First-principles data

Q: What does rev-vdW-DF2 give for CH3CH(CH3)O/W(110)?
A: The d(O_ads–W_surf), shortest is 2.13 Å, the intramolecular C–C bond length of the adsorbed species is 1.51 Å and the carbon–oxygen bond length in the adsorbate is 1.49 Å.